DFT results

Calculations on the barium strontium nickel oxide BaSr₂NiO₄ (C2/c) (under an applied pressure of 2.5 GPa) with rigid-ion Morse (force field) yield a frequency of the lowest Γ-point optical mode (negative values denote imaginary frequencies) of -28.72 1/cm. Calculations on ZrPtPd2 (P4/mmm) with PET-OMAD-S (machine-learned potential) yield a frequency of the lowest Γ-point optical mode (negative values denote imaginary frequencies) of 127.6 1/cm. With r²SCAN, we obtain for the palladium nickel germanide PdNiGe (P4/nmm) a frequency of the lowest Γ-point optical mode (negative values denote imaginary frequencies) of 99.66 1/cm. With PBEsol, we obtain for the magnesium zinc oxide Mg₂ZnO₃ (P4/nmm) a frequency of the lowest Γ-point optical mode (negative values denote imaginary frequencies) of 112.2 1/cm, an orientation-averaged phonon thermal conductivity at 300 K of 13.64 W m⁻¹ K⁻¹, a lattice thermal conductivity κ_⊥ (normal to c) at 300 K of 15.74 W m⁻¹ K⁻¹, a lattice thermal conductivity κ_L along c at 300 K of 9.452 W m⁻¹ K⁻¹ and an orientation-averaged phonon thermal conductivity at 300 K for isotopically pure material of 14.01 W m⁻¹ K⁻¹. With WC, we obtain for the calcium zirconium nitride CaZrN₂ (R3̄m) (under an applied pressure of 12 GPa) a frequency of the lowest Γ-point optical mode (negative values denote imaginary frequencies) of 179.8 1/cm. With PBEsol, we obtain for Cd₅SeTe₄ (R3m) a frequency of the lowest Γ-point optical mode (negative values denote imaginary frequencies) of 20.91 1/cm. Calculations on CsZn4Bi3 (P4/mmm) with r²SCAN yield a frequency of the lowest Γ-point optical mode (negative values denote imaginary frequencies) of -45.81 1/cm. Calculations on CsLiGeF₆ (P312) (constrained to the RbLiGeF₆ lattice) with r²SCAN yield a frequency of the lowest Γ-point optical mode (negative values denote imaginary frequencies) of 54.82 1/cm, an average ε_∞ of 2.006, a direction-averaged n(0) of 1.416 and a signed birefringence (n_ε − n_ω) of 0.010. Calculations on the magnesium lead sulfide MgPbS₂ (C2/m) with PET-OMAD-S (machine-learned potential) yield a frequency of the lowest Γ-point optical mode (negative values denote imaginary frequencies) of 37.23 1/cm. With PBEsol, we obtain for the tin cobalt germanide SnCoGe (F4̄3m) a frequency of the lowest Γ-point optical mode (negative values denote imaginary frequencies) of 154.5 1/cm, a λ_ep of 0.488 and an electron mean free path λ (300 K) of 6.005 nm. With PBEsol, we obtain for GeS₂ (Fdd2) (+1.6% [010] uniaxial strain) a frequency of the lowest Γ-point optical mode (negative values denote imaginary frequencies) of 30.62 1/cm. Calculations on CdHg₃Se₂STe (Cm) with Stillinger-Weber (force field) yield a frequency of the lowest Γ-point optical mode (negative values denote imaginary frequencies) of 61.68 1/cm. Calculations on the barium magnesium oxide BaMgO₂ (P3₁21) with r²SCAN yield a frequency of the lowest Γ-point optical mode (negative values denote imaginary frequencies) of 85.04 1/cm, an average ε_∞ of 3.401, a direction-averaged n(0) of 1.844 and a signed birefringence (n_ε − n_ω) of 0.021. Calculations on Ta₃Zr₃CN₂ (P3m1) with PBEsol yield a frequency of the lowest Γ-point optical mode (negative values denote imaginary frequencies) of 31.55 1/cm, a basal-plane ρ_e-ph at 300 K of 83.65 μΩ-cm, a c-axis resistivity due to electron-phonon scattering at 300 K of 102.0 μΩ-cm, a λ_ep of 0.692 and an electron mean free path λ (300 K) of 2.902 nm. Calculations on HfNbCN (I4₁md) with HSE06 yield a frequency of the lowest Γ-point optical mode (negative values denote imaginary frequencies) of 157.5 1/cm. With PBEsol, we obtain for intermetallic NiCu₂ (I4/mmm) (-2.4% [110] uniaxial strain) a frequency of the lowest Γ-point optical mode (negative values denote imaginary frequencies) of 153.7 1/cm.